Calculated properties

1. InSb (F-43m) with Ge on 6.25% of the Sb sites (9.0×10²⁰ cm⁻³), periodic array of neutral dopants, at the undoped r2SCAN+rVV10 lattice, no spin-orbit coupling: LAK on r2SCAN geometries (remark: not checked against measurements) depth of the Fermi level below the VBM 0.296 eV, distance of the Fermi level below the bottom of the conduction band 0.579 eV